DFT results

reduced-density amorphous InGaZnO4 (ρ = 4.75 g cm⁻³), Ga atom (bonded to 4 O at 1.82 to 2.02 Å), pristine, quenched model 2 | HSE06 on r²SCAN geometries (remark: such values missed their lab check; a learned potential made the glass) | quadrupole coupling C_Q of ⁷¹Ga: 28.6 MHz
ZnO (P63mc) with B on 6.25% of the Zn sites (2.6×10²¹ cm⁻³), periodic array of neutral dopants, at the undoped r2SCAN lattice, no spin-orbit coupling | r2SCAN (remark: not checked against measurements) | Fermi level above the conduction band edge (undoped host with as many electrons in rigid bands): 1.769 eV | density of states at the Fermi level (undoped host with as many electrons in rigid bands): 3.3e+21 per eV per cm³
reactant complex (RC) of the silylation RhCl(CO)2(g) + SiH4(g) → Rh(SiH3)(CO)2(g) + HCl(g), singlet spin state | ωB97X-D3(BJ) | H-Cl distance (bond that the reaction forms): 2.75 Å | H-Cl Mayer bond order (bond that the reaction forms): 0.00
Zr5CuBi3 (P6_3/mcm), r2SCAN-optimized geometry | r²SCAN + Boltzmann transport with a constant mean free path (remark: this method missed its lab check; the bands' parts of the mean Hall coefficient nearly cancel, so unequal scattering could change even its sign; so anisotropic that a polycrystal's value can lie far from the mean) | ordinary weak-field Hall coefficient at 295 K (negative if electron-like) (field along a): 3.52 ×10⁻¹⁰ m³/C | ordinary weak-field Hall coefficient at 295 K (negative if electron-like) (field along c): -10.3 ×10⁻¹⁰ m³/C | ordinary weak-field Hall coefficient at 295 K (negative if electron-like) (averaged over directions): -1.09 ×10⁻¹⁰ m³/C
Sn_Se point defect in unsupported puckered 2D SnSe | r²SCAN+rVV10 with spin–orbit coupling (remark: such values missed their lab check) | transition level above valence band (0/-1): 0.81 eV | transition level below conduction band (0/-1): 0.49 eV | transition level relative to the vacuum level (0/-1): -3.83 eV | transition level above valence band (-1/-2): 1.22 eV | transition level below conduction band (-1/-2): 0.09 eV | transition level relative to the vacuum level (-1/-2): -3.43 eV
free-standing (100) film of 6 cation layers cut from body-centred tetragonal (P42/mnm) GaN, indices in the a, b, c = 5.5, 5.5, 3.2 Å setting, adsorbate-free | one-shot HSE06 on r²SCAN+rVV10 orbitals and geometries (remark: not checked against measurements; the k-mesh can miss a band edge) | ionisation energy (mean of both faces): 6.39 eV | electron affinity (mean of both faces): 3.29 eV | theoretical band gap (counting any surface states): 3.10 eV
reactant complex of the gas-phase reaction Si(CH3)2(N(CH3)2)2 + SiH3NHSiH3 → Si(CH3)2(N(CH3)2)(N(SiH3)2) + HN(CH3)2, singlet; second reactant: a molecular model of an imide bridge; surface modeled: silicon nitride | ωB97X-D3(BJ) | entropy at 298 K and 1 bar relative to the separated reactants: -173.1 J/(mol K) | total Hirshfeld charge on the first reactant's atoms: 0.11 e
the gas-phase oxidative addition CuI + SiH2Cl2 → CuH(SiHCl2)I | PBE0-D3(BJ) on a saddle from the learned potential OrbMol-v2 (remark: not checked against measurements; DFT didn't confirm this saddle) | transition-state electronic energy relative to the separated reactants (triplet path): 231.7 kJ/mol
bare m-ZrO2(-111) surface, Cl atom (in Cl2HSi; bonded to Si, and to Zr of the surface; one of 2 alike) of reacted SiHCl3 (split into Cl2HSi (on O and Zr) and Cl (on Zr)), surface coverage 0.75 nm⁻² | PBEsol ΔSCF on r²SCAN+rVV10 geometries (remark: its lab check passed, but had no case like this; other products may be lower) | core-level Cl 2p3/2 binding energy (from the vacuum level of the adsorbate-free surface, calibrated to one measured line): 205.50 eV
isolated Ru adatom at the B-type step of Ru(0001), triangular microfacet, with every third step-edge site occupied by W | transition-state theory on r²SCAN+rVV10 with PBEsol's prefactor (remark: this method missed its lab check on barriers; the slab's magnetism may be an artefact; the added element's arrangement is assumed; the prefactor is assumed, and may be tenfold off) | rate per path of descending the step by exchange (25 °C): 0.024 s⁻¹ | rate per path of descending the step by exchange (100 °C): 17 s⁻¹ | rate per path of descending the step by exchange (250 °C): 31000 s⁻¹ | rate per path of descending the step by exchange (400 °C): 1.9e+06 s⁻¹
(2×2)-O_fcc/Ir(111) at θ_O = 0.25, C atom (bonded to O and 2 C, and to O of the surface) of intact adsorbed hexafluoroacetylacetone (enol), surface coverage 0.98 nm⁻² | r²SCAN on r²SCAN+rVV10 geometries (remark: a bond of the surface opens) | Bader charge of C (ground state): 1.15 e | Bader charge of C (with the core hole, counting its charge): 0.07 e | adsorbate's gain of Bader electrons with the core hole (which overstates the charge transfer): 1.18
bare tungsten(110), reaction Ta(NMe2)5 → Ta(NMe2)4* + NMe2* (Ta(NMe2)5 = pentakis(dimethylamido)tantalum) at a full inhibitor layer of butanethiol (bound by BuSH → C4H9* + S* + ½ H2; 2.7 per nm²), less one molecule per cell,, 1.48 nm² supercell | optB88-vdW//r²SCAN+rVV10 (remark: not checked against measurements; a product has no bond to the surface, and might desorb; the inhibitors move aside, over an unknown barrier) | reaction energy (from the separated reactants to the adsorbed products): -1.00 eV
fluorinated wz-ZnO(10-10) (11.9 F/nm²) with adsorbed SiH2I2, coverage 0.75 per nm², reacted: split into SiH2FI (with F from the surface, unbound) and I (on Zn), 1 I-Si bond opened | rev-vdW-DF2//r²SCAN+rVV10 (remark: not checked against measurements; the surface is metastable, as it has a lower form; other products may be lower) | reactive adsorption energy from the gas (negative if exothermic): -1.73 eV
zinc-blende Si0.5Ge0.5, C interstitial, an ordered alloy, charge +1, spin 1/2, about C2v symmetry, nucleus: Si with 4 Ge at 2.33 to 2.41 Å, 3.49 Å from the atom with the most spin, mean of 2 alike | HSE06 (remark: sensitive to the k-mesh; rough, as it's sensitive to the k-mesh; the isotropic part lacks core polarization) | principal ²⁹Si hyperfine value (smallest in size): -26.3 MHz | principal ²⁹Si hyperfine value (middle in size): -26.7 MHz | principal ²⁹Si hyperfine value (largest in size): -40.5 MHz
the gas-phase insertion SiBr4 + SiCl2 → SiBr3SiBrCl2 | PW6B95-D3(BJ)//ωB97X-D3(BJ) (remark: the same calculation in ωB97M-V missed its lab check on activation energies) | activation enthalpy at 298 K (from separated reactants, singlet path): 28.1 kJ/mol
gas-phase reaction SnH3(CF3) → SnH2 + CHF3 | transition-state theory on ωB97M-V//PBE0-D3(BJ) (remark: not checked against measurements) | log10 of the high-pressure rate constant in s⁻¹ (200 °C): -13.0 | log10 of the high-pressure rate constant in s⁻¹ (300 °C): -8.3 | log10 of the high-pressure rate constant in s⁻¹ (400 °C): -5.0
Br atom loss from gas-phase InHBr⁻ to give InH⁻ | ωB97M-V//ωB97X-D3(BJ) (remark: not checked against measurements) | dissociation energy at 0 K: 4.12 eV
the fourth transition state in the aqueous cleavage of the Si-N bond of Si(NH2)3-N(SiH3)2 (a cluster model of silicon nitride) by NH2OH (by its O), 3 further explicit waters, etchant at 1 mol/L, associative path; at this point: Si-N breaks | ωB97M-V/SMD//B3LYP-D4 | Si-N Wiberg bond order (bond to the leaving group): 0.09 | intrinsic atomic orbital charge on the central Si: 1.78 e | intrinsic atomic orbital charge on the leaving N: -1.40 e
one Na atom on free-standing graphene with a divacancy whose 4 rim atoms are replaced by O, where it lands | r²SCAN+rVV10 (remark: this method missed its lab check) | distance from the sheet's mid-plane: 1.28 Å
non-crystalline Si3N4 with 4.3 surface NH2 and 4.3 surface NH per square nanometer, (cyclopentadienyl)tris(dimethylamido)hafnium adsorbed on a full inhibitor layer of 1,2,4-triazole (bound by triazole + NH2* → C2H2N3* + NH3; 3.4 per nm²), 1.16 nm² supercell | transition-state theory on HSE06-D3(BJ)//r²SCAN+rVV10 (remark: not checked against measurements; one patch of a glass that a learned potential made; the slab has a lower form; with estimated vibrations) | log10 of the rate constant of molecular desorption in s⁻¹ (150 °C): 12.0
AlN(0001) with a mixed termination of 75% Al–OH and 25% Al–H2O, etch step *Al + *OH + HF(g) → *Al-F + H2O(g) (HF turning OH into H2O), 1.00 nm² surface cell | r²SCAN+rVV10 (remark: not checked against measurements; the polar slab has an unscreened field; the surface is metastable, as it has a lower form) | reaction energy (from the separated reactants to the separated products): -0.54 eV | reaction energy (from the separated reactants to the adsorbed products, before desorption): -0.88 eV | desorption energy of the gaseous product: 0.35 eV
α-cristobalite SiO2(101) with 4.9 F per nm², etch step (*O)SiF3 + CHF3(g) → *OCHF2 + SiF4(g) (CHF3 breaking the last Si-O back bond; once the site has reacted with 2 HF), 1.63 nm² cell | RPBE//r²SCAN+rVV10 (remark: r2SCAN+rVV10 missed its lab check on barriers) | activation barrier (from the adsorbed state): 3.13 eV | transition-state energy (relative to the separated reactants): 3.28 eV | reverse barrier (from the adsorbed products): 3.22 eV | overall barrier (largest rise from any state to a later one, desorption included): 3.28 eV
Cp adsorbed on Si-terminated IrSi(011) (axes b < a < c) | rev-vdW-DF2 | net Bader charge on the adsorbate: -1.14 e | work function change on adsorption (one adsorbate per 1.57 nm²): -0.25 eV | highest harmonic wavenumber of the adsorbate: 3109 cm-1
amorphous Ga2O3 with one added water molecule (intact or forming two hydroxyl groups), at a site beside a void where it rests at charge 0 as two hydroxyls, with O bonded to Ga at 1.90 Å, Ga at 1.92 Å, and O bonded to Ga at 1.87 Å, Ga at 2.25 Å | DD-PBE0 (remark: a learned potential made the glass; not checked against measurements, and a related check on crystals missed; one site in one model) | energy as two hydroxyls less that as the whole molecule: -0.27 eV